[OFR2] Ag₃Ga₂InO₆ (#12): energy relative to the composition-weighted average of AgInO₂ and AgGaO₂ in their R-3m forms = 13.19 meV atom⁻¹